First-principles data

Task: estimate the RPBE//rev-vdW-DF2 result for layer of P adatoms on the (111) surface of Pt (surface cell area 1.29 nm²) (remark: the surface itself rearranges; may be far too high, as forms that rebuild the surface were set aside).
Answer: average formation energy per adsorbed species at 14.8 per square nanometre, relative to PH3 and H2 in the gas phase -0.40 eV

Task: estimate the DD-PBE0 on HSE06 geometries result for As on O's site in monoclinic ZrO2 [P21/c] (charge +2, spin 1/2, on the O site with 3 Zr at a mean 2.09 Å, about C1 symmetry, nucleus: Zr with 6 O at 2.05 to 2.21 Å and 1 As at 2.58 Å, 2.58 Å from the atom with the most spin) (remark: this charge is never the stable one; the isotropic part lacks core polarization).
Answer: ⁹¹Zr anisotropic hyperfine coupling constant b (A∥ = a + 2b) -5.62 MHz

Q: What does r²SCAN ΔSCF give for an In atom (neighbours O at 2.02, 2.06, 2.06 and 2.09 Å; nearest metal Ga at 3.29 Å; 2.39 Å from the defect) at an O vacancy (charge +2; the missing O was bonded to 1 In, 1 Ga and 1 Zn; nearest metals Ga at 2.1 Å, In at 2.4 Å, Zn at 2.4 Å, Zn at 2.8 Å and In at 3.2 Å) in low-density amorphous structure of InGaZnO4 at 5.24 grams per cubic centimetre (remark: not checked against measurements; a learned potential made the glass; without the cell's charged background, about 0.2 eV higher per unit of positive charge)?
A: The In 3d BE shift vs. mean In BE of the defect-free film is 0.34 eV.

Task: estimate the PW6B95-D3(BJ)//ωB97X-D3(BJ) result for the gas-phase conversion of SiH2Cl2 to SiH3SiHCl2 via silylation by Si2H6 with release of SiH4 (remark: not checked against measurements).
Answer: enthalpy of reaction at 298 K -0.1 kJ mol⁻¹